Zr2InAl (P4/mmm), (110) surface, 8.6 Å film
functional: GGA-PBEsol
density of states within about 0.2 eV of the Fermi level: 0.874 states/eV per atom

Ti₃In₂ (R-3m, #166)
functional: GGA-PBEsol
density of states within about 0.2 eV of the Fermi level: 0.976 states/eV per atom
spin polarisation near the Fermi level: -28.30 %
largest spin moment on one atom: 0.633 μB

Sc₆Zn₅Sn (Cmmm, #65), (010) slab, 7.1 Å slab
functional: r²SCAN
density of states within about 0.2 eV of the Fermi level: 0.915 states/eV per atom

Y₈Ti, slab model of the (100) surface, ~10 Å slab cut parallel to {110} of the cubic parent structure, with Sc occupying the outermost Y sites
functional: GGA-PBEsol
density of states within about 0.2 eV of the Fermi level: 2.053 states/eV per atom

Pt7AlGe2 (I4/mmm), (100) surface, 4.0 Å film
functional: LDA
density of states within about 0.2 eV of the Fermi level: 0.560 states/eV per atom

ScPdIn₂ (C2/m, #12)
functional: r2SCAN+D3(BJ)
density of states within about 0.2 eV of the Fermi level: 0.583 states/eV per atom

MnFeNiGa (F-43m, #216), (110) slab, 8.0 Å slab
functional: GGA-PBEsol
remark: doubtful
density of states within about 0.2 eV of the Fermi level: 0.869 states/eV per atom
spin polarisation near the Fermi level: 41.29 %
largest spin moment on one atom: 3.134 μB

Sc₂NiAl₄Ge₂ (I4/mmm, #139), (101) slab, 7.8 Å slab
functional: r²SCAN
remark: doubtful
density of states within about 0.2 eV of the Fermi level: 0.407 states/eV per atom

ScVO₃ (R-3, #148), (10-11) slab, 8.5 Å slab
functional: LDA
density of states within about 0.2 eV of the Fermi level: 0.513 states/eV per atom
spin polarisation near the Fermi level: 99.60 %
largest spin moment on one atom: 1.814 μB

IrAg₂Zn₈ (Immm, #71), (010) slab, 10.1 Å slab
functional: HISS
remark: doubtful
density of states within about 0.2 eV of the Fermi level: 0.253 states/eV per atom

Mg₄AgGa₅ (P4/mmm, #123), (110) slab, 6.3 Å slab
functional: r²SCAN
density of states within about 0.2 eV of the Fermi level: 0.413 states/eV per atom

inverse Heusler Mn₂FeGa (F-43m, #216), (110) slab, 6.0 Å slab
functional: HISS
density of states within about 0.2 eV of the Fermi level: 0.205 states/eV per atom
spin polarisation near the Fermi level: 12.01 %
largest spin moment on one atom: 4.171 μB

LaYBi (P4/nmm)
functional: HSE
density of states within about 0.2 eV of the Fermi level: 0.648 states/eV per atom

Pd4AuSn (C2/m), (100) surface, 4.2 Å film
functional: r2SCAN+SOC
density of states within about 0.2 eV of the Fermi level: 0.695 states/eV per atom

MgCoAs (Pnma, #62), (010) slab, 3.9 Å slab
functional: r²SCAN
density of states within about 0.2 eV of the Fermi level: 0.670 states/eV per atom

ScAuIn (P6₃/mmc, #194), (10-10) slab, 12.4 Å slab
functional: r2SCAN+D3(BJ)-ATM
density of states within about 0.2 eV of the Fermi level: 0.586 states/eV per atom

Mg₂Pd₄Sn₃ (C2/m, #12), (001) slab, 9.1 Å slab
functional: r2SCAN+SOC
density of states within about 0.2 eV of the Fermi level: 0.636 states/eV per atom

Mg₅Cu (P-62m, #189), (10-10) slab, 4.6 Å slab
functional: rVV10
remark: doubtful
density of states within about 0.2 eV of the Fermi level: 0.510 states/eV per atom

ZrPtIn (F-43m, #216), (110) slab, 6.7 Å slab
functional: HSE
density of states within about 0.2 eV of the Fermi level: 0.850 states/eV per atom

YGeBi (Cmcm, #63), (001) slab, 12.4 Å slab
functional: HISS
density of states within about 0.2 eV of the Fermi level: 0.392 states/eV per atom

HfTaSi (I4/mmm, #139), (001) slab, 14.5 Å slab
functional: vdW-DF-cx
density of states within about 0.2 eV of the Fermi level: 0.560 states/eV per atom

MgPdGa, slab model of the (10-10) surface, ~8 Å thick, indexed on the ordered crystal's axes, outermost Ga replaced by In
functional: HISS
density of states within about 0.2 eV of the Fermi level: 0.317 states/eV per atom

DyNiSb₂ (P4/nmm, #129)
functional: r²SCAN
density of states within about 0.2 eV of the Fermi level: 1.554 states/eV per atom
spin polarisation near the Fermi level: -63.20 %
largest spin moment on one atom: 4.644 μB

HfZr₃Sb₂P₂ (P3m1, #156)
functional: HSEsol
density of states within about 0.2 eV of the Fermi level: 0.191 states/eV per atom